First-principles data

PBEsol predicts that a neutral B vacancy in rhombohedral Be<sub>3</sub>Sr<sub>3</sub>NaB<sub>3</sub>O<sub>9</sub>F<sub>4</sub> (R3m) (46-atom host supercell) has a largest spin moment on one atom of 0.797 μB.
vdW-DF2 predicts that monoclinic AuTe2Cl(0 1 0) (Cm, #8) (thickness t = 8.0 Å) has an ionization potential of 5.91 eV.
LDA predicts that Rb2Na2Cd2Te3Se (Pm) (remark: doubtful: it includes the strain energy of another functional's geometry) has a formation energy of -0.81 eV per atom.
PBEsol predicts that tetragonal Co<sub>2</sub>NdB<sub>2</sub>(100) surface (I4/mmm) (3.5 Å thick film) has a work function of 3.05 eV.
r2SCAN gives a Pd dopant on a Mn site in cubic SnCo<sub>2</sub>Mn (Fm-3m) (substituted fraction x = 1/8) a lattice constant a of 5.968 Å, a mean distance from the doped site to its 8 nearest neighbours of 2.592 Å and a change in volume per atom of 0.879 %.
rMS-RPBEl predicts that orthorhombic CuNi (Pmma) has a density of states within about 0.4 eV of the Fermi level of 1.346 states/eV per atom.
MACE-MPA-0 (machine-learned potential) predicts that tetragonal Zn<sub>2</sub>Rh<sub>2</sub>Y (P4/mbm) has a volume of 16.3 Å³ per atom.
PBEsol+DMFT predicts that a Sn dopant on a Ti site in monoclinic RuTiO<sub>3</sub> (P2<sub>1</sub>/m) (substituted fraction x = 1/8) has a largest lasting moment of a d shell in the paramagnet of 0.031 μB and a largest instantaneous moment of a d shell of 1.170 μB.
PBEsol predicts that a neutral Mo antisite on the Al site in tetragonal AlPtMo<sub>6</sub> (P-4m2) (32-atom host supercell, chemical potentials taken from the elemental phases) has a formation energy of 1.26 eV.
GAM gives a Na dopant on an Al site (site 1 of 2) in monoclinic Al<sub>2</sub>CaO<sub>4</sub> (P2<sub>1</sub>/m) (substituted fraction x = 1/8) a net spin moment of the cell of 2 μB and a largest spin moment on one atom of 0.454 μB.
PBEsol predicts that the (11-20) surface of Cs2PtF6 (P-3m1) (9.3 Å film) has an ionization potential of 6.03 eV.
optB88-vdW predicts that tetragonal PtFe<sub>2</sub>Ta(100) surface (I-4m2) (7.4 Å thick film) (remark: doubtful: it includes the strain energy of another functional's geometry) has a surface energy of 2.89 J/m².
MS-PBEl predicts that tetragonal Ni<sub>3</sub>CoPd<sub>4</sub>Ge<sub>4</sub> (I-42m) (remark: doubtful: it includes the strain energy of another functional's geometry) has a formation energy of -0.49 eV per atom.
r2SCAN gives tetragonal IrNb<sub>8</sub>(100) surface (I4/mmm) (4.8 Å thick film) a work function of 3.73 eV.
r2SCAN predicts that tetragonal Zn<sub>4</sub>Rh<sub>5</sub>Si(101) surface (P4/mmm) (5.8 Å thick film) has a density of states within about 0.2 eV of the Fermi level of 0.750 states/eV per atom.
r2SCAN gives a neutral Se vacancy in Cu2ZnSnSe2Te2 (Fmm2) (32-atom cell) a mean outward shift of the defect site's first shell of neighbours of 0.373 Å and a largest shift of a host atom of 0.700 Å.
r²SCAN+SOC predicts that the (100) surface of BaAg2In2 (P4/nmm) (7.2 Å film) has a calculated band gap of 0.00 eV.
PET-MAD-S 1.6 (machine-learned potential) gives orthorhombic AlVTi<sub>4</sub> (Amm2) a volume of 16.3 Å³ per atom.
r2SCAN gives half-Heusler RuHfSb a density of states within about 0.4 eV of the Fermi level of 1.000 states/eV per atom.
MACE-MPA-0+D3(BJ) (machine-learned potential) predicts that Cd3InGaO6 (R3m) has a bulk modulus of 122 GPa.
PBEsol predicts that tetragonal MnNa<sub>2</sub>SiSe<sub>4</sub> (P-4) has a calculated widest gap near the Fermi level of 1.070 eV and a calculated gap between filled and empty levels of 1.070 eV.
r2SCAN gives a Pd dopant on an Ag site (site 2 of 3) in rhombohedral Cu<sub>3</sub>Ag<sub>5</sub> (R-3m) (substituted fraction x = 1/20) a density of states within about 0.4 eV of the Fermi level of 0.266 states/eV per atom.
LDA gives orthorhombic ordered Mg<sub>0.5</sub>Cd<sub>0.5</sub>S(010) surface (Pmmn) (15.9 Å thick film) an electron affinity of 4.45 eV.
HSE06 predicts that tetragonal CaBa<sub>5</sub>(110) surface (P4/mmm) (10.3 Å thick film) has a work function of 2.41 eV.
WC predicts that tetragonal Al<sub>2</sub>AgMn (P4/mmm) has a density of states within about 0.2 eV of the Fermi level of 0.448 states/eV per atom, a mean Fermi velocity of 4.474 10⁵ m/s, a spin polarisation near the Fermi level of 4.92 % and a largest spin moment on one atom of 2.321 μB.
SCAN+rVV10 gives rhombohedral InAuPd<sub>2</sub>Sc<sub>4</sub> (R-3m) (remark: doubtful: it includes the strain energy of another functional's geometry) a formation energy of -0.93 eV per atom.
r²SCAN+rVV10 predicts that tetragonal Al<sub>2</sub>InIr<sub>3</sub>(110) surface (P4/mmm) (10.5 Å thick film) has a work function of 5.02 eV.
r2SCAN predicts that a Cd dopant on an Al site (site 1 of 3) in orthorhombic Al<sub>6</sub>CuPt (Pmmm) (substituted fraction x = 1/24) has a density of states within about 0.4 eV of the Fermi level of 0.353 states/eV per atom.
r²SCAN+SOC predicts that a neutral Pd vacancy (site 1 of 5) in tetragonal BiAuPd<sub>14</sub> (P4/mmm) (32-atom host supercell) has a density of states within about 0.4 eV of the Fermi level of 1.207 states/eV per atom.
PBEsol predicts that the (001) surface of MnCo5Ga6 (Immm) (6.0 Å film) has a surface energy of 1.67 J/m².
r2SCAN predicts that P substituting for Sn in half-Heusler TaCoSn (F-43m) (1 in 8) (remark: doubtful: the moment doesn't fit the electron count, so bands are partly filled on this k-mesh) has a net spin moment of the cell of 0.777 μB and a largest spin moment on one atom of 0.098 μB.
r2SCAN gives AuCu5Sn4 (P1) a density of states within about 0.4 eV of the Fermi level of 0.300 states/eV per atom.